Computed values

According to revPBE+D3, Be2(BO3)(OH) [Pbca, orthorhombic] has an ε(0) of 5.